Calculated properties

hexagonal Fe3GeScZr (P6_3mc), (0001) facet by r2SCAN → surface energy 2.11 J/m2
orthorhombic NbSi (Cmcm), (111) facet by r2SCAN → surface energy 1.40 J/m2
Co2SbTe (P-6m2), (11-23) surface by r2SCAN → surface energy 0.79 J/m2
cubic Ru3V (Pm-3m), (111) facet by r2SCAN → surface energy 2.38 J/m2
tetragonal C4Mn4Y (I4/m), (121) facet by r2SCAN → surface energy 1.72 J/m2
trigonal FeMn3Te6 (P-31c), (0001) facet by r2SCAN → surface energy 0.33 J/m2
hexagonal C2Cr4GeIn (P6_3/mmc), (0001) facet by r2SCAN → surface energy 1.38 J/m2
cubic GaNi (P2_13), (210) facet, without spin polarization by PBEsol → surface energy 1.89 J/m2